[transition-state theory on PBE0-D3(BJ)] gas-phase reaction Sb(OEt)3 + H2O → Sb(OH)(OEt)2 + EtOH (remark: not checked against measurements; the barrier from the reactants' complex may be much higher): log10 of the rate per molecule in s⁻¹ under 100 Pa of the co-reactant (200 °C) = -2.4, log10 of the rate per molecule in s⁻¹ under 100 Pa of the co-reactant (300 °C) = -1.7, log10 of the rate per molecule in s⁻¹ under 100 Pa of the co-reactant (400 °C) = -1.2
[transition-state theory on ωB97M(2)//PBE0-D3(BJ)] gas-phase reaction In(NEt2)3 + NH3 → In(NH2)(NEt2)2 + HNEt2 (remark: not checked against measurements; the saddle lies below the separated products; the reactants first form a complex; the barrier from the reactants' complex may be much higher): log10 of the rate per molecule in s⁻¹ under 100 Pa of the co-reactant (200 °C) = 3.6, log10 of the rate per molecule in s⁻¹ under 100 Pa of the co-reactant (300 °C) = 3.3, log10 of the rate per molecule in s⁻¹ under 100 Pa of the co-reactant (400 °C) = 3.1
[transition-state theory on ωB97M-V//PBE0-D3(BJ)] the gas-phase reaction Te(iPr)2 + NH3 → Te(iPr)(NH2) + C3H8 (remark: not checked against measurements; the barrier from the reactants' complex may be much higher): log10 of the rate per molecule in s⁻¹ under 100 Pa of the co-reactant (200 °C) = -25.0, log10 of the rate per molecule in s⁻¹ under 100 Pa of the co-reactant (300 °C) = -20.2, log10 of the rate per molecule in s⁻¹ under 100 Pa of the co-reactant (400 °C) = -16.8
[transition-state theory on r²SCAN-D4//PBE0-D3(BJ)] the gas-phase reaction RuCp(allyl)(CO) + NH3 → Ru(allyl)(NH2)(CO) + CpH (remark: not checked against measurements; the saddle lies below the separated products; the barrier from the reactants' complex may be much higher): log10 of the rate per molecule in s⁻¹ under 100 Pa of the co-reactant (200 °C) = -13.6, log10 of the rate per molecule in s⁻¹ under 100 Pa of the co-reactant (300 °C) = -10.8, log10 of the rate per molecule in s⁻¹ under 100 Pa of the co-reactant (400 °C) = -8.8
[transition-state theory on ωB97M-V//PBE0-D3(BJ)] gas-phase reaction InBr3 + H2S → InBr2(SH) + HBr (remark: not checked against measurements; the saddle lies below the separated products; the barrier from the reactants' complex may be much higher): log10 of the rate per molecule in s⁻¹ under 100 Pa of the co-reactant (200 °C) = 0.4, log10 of the rate per molecule in s⁻¹ under 100 Pa of the co-reactant (300 °C) = 0.8, log10 of the rate per molecule in s⁻¹ under 100 Pa of the co-reactant (400 °C) = 1.1
[transition-state theory on ωB97M(2)//PBE0-D3(BJ)] gas-phase reaction Sn(OiPr)4 + H2S → Sn(OiPr)3(SH) + iPrOH (remark: not checked against measurements; the barrier from the reactants' complex may be much higher): log10 of the rate per molecule in s⁻¹ under 100 Pa of the co-reactant (200 °C) = 2.0, log10 of the rate per molecule in s⁻¹ under 100 Pa of the co-reactant (300 °C) = 2.1, log10 of the rate per molecule in s⁻¹ under 100 Pa of the co-reactant (400 °C) = 2.3
[transition-state theory on ωB97M-V//PBE0-D3(BJ)] gas-phase reaction Si2Cl6 + NH3 → Si(SiCl3)Cl2(NH2) + HCl (remark: not checked against measurements; the barrier from the reactants' complex may be much higher): log10 of the rate per molecule in s⁻¹ under 100 Pa of the co-reactant (200 °C) = -2.2, log10 of the rate per molecule in s⁻¹ under 100 Pa of the co-reactant (300 °C) = -1.4, log10 of the rate per molecule in s⁻¹ under 100 Pa of the co-reactant (400 °C) = -0.8
[transition-state theory on ωB97M(2)//PBE0-D3(BJ)] gas-phase reaction RuCl3 + H2 → RuHCl2 + HCl (remark: not checked against measurements; oxidative addition wasn't searched): log10 of the rate per molecule in s⁻¹ under 100 Pa of the co-reactant (200 °C) = -2.4, log10 of the rate per molecule in s⁻¹ under 100 Pa of the co-reactant (300 °C) = -1.2, log10 of the rate per molecule in s⁻¹ under 100 Pa of the co-reactant (400 °C) = -0.4
[transition-state theory on CCSD(T)//PBE0-D3(BJ)] the gas-phase reaction SiMe3(NMe2) + HF → SiMe2F(NMe2) + CH4 (remark: not checked against measurements; the barrier from the reactants' complex may be much higher): log10 of the rate per molecule in s⁻¹ under 100 Pa of the co-reactant (200 °C) = -13.6, log10 of the rate per molecule in s⁻¹ under 100 Pa of the co-reactant (300 °C) = -10.9, log10 of the rate per molecule in s⁻¹ under 100 Pa of the co-reactant (400 °C) = -9.0
[transition-state theory on PBE0-D3(BJ)] gas-phase reaction Al(OEt)3 + H2O → Al(OH)(OEt)2 + EtOH (remark: not checked against measurements; the saddle lies below the separated products; the reactants first form a complex; the barrier from the reactants' complex may be much higher; at the collision or kT/h limit): log10 of the rate per molecule in s⁻¹ under 100 Pa of the co-reactant (400 °C) = 6.9
[transition-state theory on r²SCAN-D4//PBE0-D3(BJ)] gas-phase reaction P(OtBu)3 + NH3 → P(NH2)(OtBu)2 + tBuOH (remark: not checked against measurements; the barrier from the reactants' complex may be much higher): log10 of the rate per molecule in s⁻¹ under 100 Pa of the co-reactant (200 °C) = -14.1, log10 of the rate per molecule in s⁻¹ under 100 Pa of the co-reactant (300 °C) = -11.3, log10 of the rate per molecule in s⁻¹ under 100 Pa of the co-reactant (400 °C) = -9.3
[transition-state theory on PBE0-D3(BJ)] the gas-phase reaction Pt(iPr-amd)2 + H2O → Pt(OH)(iPr-amd) + HiPr-amd, iPr-amd: N,N'-diisopropylacetamidinato (remark: not checked against measurements; the saddle lies below the separated products; the barrier from the reactants' complex may be much higher): log10 of the rate per molecule in s⁻¹ under 100 Pa of the co-reactant (200 °C) = -6.0, log10 of the rate per molecule in s⁻¹ under 100 Pa of the co-reactant (300 °C) = -4.6, log10 of the rate per molecule in s⁻¹ under 100 Pa of the co-reactant (400 °C) = -3.7